Computed values

CaFe2O(BO3)2 (R32) / r²SCAN+U / 3d orbital population per Fe atom (occupied states): 5.7 / Fe 3d-band center vs. VBM (occupied states): -4.84 eV / 2p orbital population per B atom (occupied states): 1.0 / B 2p-band center vs. VBM (occupied states): -4.42 eV / 2p orbital population per O atom (occupied states): 5.1 / O 2p-band center vs. VBM (occupied states): -2.72 eV